As1 F3 Ga1 H2 O4 Rb1 (space group C2/c, No. 15); r2SCAN; Rb a-axis RMS displacement at 298 K: 0.120 Å; root-mean-square displacement of rubidium atoms along b at 298 K: 0.163 Å; root mean square atomic displacement (Rb, ∥ c, 298 K): 0.165 Å; Ga a-axis RMS displacement at 298 K: 0.085 Å; root-mean-square displacement of gallium atoms along b at 298 K: 0.115 Å; root mean square atomic displacement (Ga, ∥ c, 298 K): 0.085 Å
Co1 Mg14 O16 V1 (space group P4/mmm, No. 123); r2SCAN+U; root mean square atomic displacement (Mg, ∥ c, 298 K): 0.064 Å; rms displacement of Mg perpendicular to c at 298 K: 0.063 Å; root mean square atomic displacement (Co, ∥ c, 298 K): 0.059 Å; rms displacement of Co perpendicular to c at 298 K: 0.060 Å; root mean square atomic displacement (V, ∥ c, 298 K): 0.051 Å; rms displacement of V perpendicular to c at 298 K: 0.053 Å
B2 Ni1 O6 Sn1 (space group R-3, No. 148); r2SCAN+U; root mean square atomic displacement (Ni, ∥ c, 298 K): 0.067 Å; rms displacement of Ni perpendicular to c at 298 K: 0.061 Å; root mean square atomic displacement (Sn, ∥ c, 298 K): 0.058 Å; rms displacement of Sn perpendicular to c at 298 K: 0.053 Å; root mean square atomic displacement (B, ∥ c, 298 K): 0.072 Å; rms displacement of B perpendicular to c at 298 K: 0.061 Å
Ti2O(PO4)2 (space group C2/m); r2SCAN; O a-axis RMS displacement at 298 K: 0.086 Å; root-mean-square displacement of oxygen atoms along b at 298 K: 0.090 Å; root mean square atomic displacement (O, ∥ c, 298 K): 0.084 Å
Nd1 Se2 Tl1 (space group R-3m, No. 166); r2SCAN+rVV10; root mean square atomic displacement (Tl, ∥ c, 298 K): 0.146 Å; rms displacement of Tl perpendicular to c at 298 K: 0.152 Å; root mean square atomic displacement (Nd, ∥ c, 298 K): 0.111 Å; rms displacement of Nd perpendicular to c at 298 K: 0.090 Å; root mean square atomic displacement (Se, ∥ c, 298 K): 0.104 Å; rms displacement of Se perpendicular to c at 298 K: 0.101 Å
In1 S3 Y1 (space group P2$_1$/m, No. 11); r2SCAN+rVV10; Y a-axis RMS displacement at 298 K: 0.117 Å; root-mean-square displacement of yttrium atoms along b at 298 K: 0.096 Å; root mean square atomic displacement (Y, ∥ c, 298 K): 0.107 Å; In a-axis RMS displacement at 298 K: 0.114 Å; root-mean-square displacement of indium atoms along b at 298 K: 0.110 Å; root mean square atomic displacement (In, ∥ c, 298 K): 0.152 Å
Ac2 Ce1 Rb3 S6 (space group C2/m, No. 12); r2SCAN+rVV10; Rb a-axis RMS displacement at 298 K: 0.140 Å; root-mean-square displacement of rubidium atoms along b at 298 K: 0.139 Å; root mean square atomic displacement (Rb, ∥ c, 298 K): 0.120 Å; Ce a-axis RMS displacement at 298 K: 0.086 Å; root-mean-square displacement of cerium atoms along b at 298 K: 0.086 Å; root mean square atomic displacement (Ce, ∥ c, 298 K): 0.103 Å
Na1 S4 Si1 Y1 (space group P2$_1$, No. 4); r2SCAN; Na a-axis RMS displacement at 298 K: 0.201 Å; root-mean-square displacement of sodium atoms along b at 298 K: 0.248 Å; root mean square atomic displacement (Na, ∥ c, 298 K): 0.155 Å; Y a-axis RMS displacement at 298 K: 0.094 Å; root-mean-square displacement of yttrium atoms along b at 298 K: 0.111 Å; root mean square atomic displacement (Y, ∥ c, 298 K): 0.110 Å
Ag1 Cs2 Nb1 S4 (space group Fddd, No. 70); r2SCAN+rVV10; Nb a-axis RMS displacement at 298 K: 0.099 Å; root-mean-square displacement of niobium atoms along b at 298 K: 0.133 Å; root mean square atomic displacement (Nb, ∥ c, 298 K): 0.138 Å; S a-axis RMS displacement at 298 K: 0.132 Å; root-mean-square displacement of sulfur atoms along b at 298 K: 0.165 Å; root mean square atomic displacement (S, ∥ c, 298 K): 0.167 Å
Ba2 Ga1 Li1 S4 (space group P2$_1$/m, No. 11); r2SCAN+rVV10; Ga a-axis RMS displacement at 298 K: 0.092 Å; root-mean-square displacement of gallium atoms along b at 298 K: 0.099 Å; root mean square atomic displacement (Ga, ∥ c, 298 K): 0.093 Å; S a-axis RMS displacement at 298 K: 0.108 Å; root-mean-square displacement of sulfur atoms along b at 298 K: 0.141 Å; root mean square atomic displacement (S, ∥ c, 298 K): 0.104 Å
Bi2 O9 Si3 (space group P6$_3$/m, No. 176); r2SCAN; root mean square atomic displacement (Bi, ∥ c, 298 K): 0.077 Å; rms displacement of Bi perpendicular to c at 298 K: 0.083 Å; root mean square atomic displacement (Si, ∥ c, 298 K): 0.080 Å; rms displacement of Si perpendicular to c at 298 K: 0.067 Å; root mean square atomic displacement (O, ∥ c, 298 K): 0.113 Å; rms displacement of O perpendicular to c at 298 K: 0.096 Å
FeMo3S4 (space group P-1); r2SCAN; S a-axis RMS displacement at 298 K: 0.076 Å; root-mean-square displacement of sulfur atoms along b at 298 K: 0.077 Å; root mean square atomic displacement (S, ∥ c, 298 K): 0.075 Å